Simulation summary

Crystal; Symmetry; System; Theory; Result; measured
CrAl9Sn3Si5; #189; -; GGA-PBE; "lattice constant a 6.890 Å; lattice parameter c 7.966 Å"; -
La2Ni4Zn3Ge3; #191; +1.2% biaxial strain in the (0001) plane; GGA-PBEsol; "lattice constant a 5.344 Å; lattice parameter c 7.870 Å; mass density 7.905 g cm⁻³; mean NN distance 2.594 Å; shortest Zn–neighbor distance in the first coordination shell 2.512 Å; longest Zn bond length in the first coordination shell 2.672 Å"; -
KCuVO3; #15; -; PBE+U; "lattice constant a 6.078 Å; length of lattice vector b 12.27 Å; lattice parameter c 5.464 Å; angle β between the conventional lattice vectors a and c 103.4 degrees"; -
Sr2TiSnO6; #225; -; GGA-PBE; "lattice constant a 8.045 Å; mass density 5.585 g cm⁻³; mean NN distance 2.147 Å; shortest O–neighbor distance in the first coordination shell 1.960 Å; longest O bond length in the first coordination shell 2.062 Å"; -
YIn2Cu3O6; C2/m; -1.2% uniaxial strain along [001]; GGA-PBEsol; "lattice constant a 5.859 Å; length of lattice vector b 10.16 Å; lattice parameter c 5.991 Å; mass density 5.913 g cm⁻³; mean NN distance 1.913 Å; shortest In–neighbor distance in the first coordination shell 2.189 Å"; -
alpha-CsPbI3; Pm-3m; -; r²SCAN; "lattice constant a 6.348 Å; mass density 4.678 g cm⁻³; mean NN distance 3.437 Å"; a = 6.289 Å (cubic perovskite)
Ba4Cr3SnO12; #12; -; PBE+U; "lattice constant a 9.847 Å; length of lattice vector b 5.698 Å; lattice parameter c 9.851 Å; angle β between the conventional lattice vectors a and c 109.3 degrees"; -
ZnGe2HfO5; #156; -; rev-vdW-DF2; "lattice constant a 3.210 Å; lattice parameter c 15.19 Å; mass density 5.747 g cm⁻³; mean NN distance 2.025 Å"; -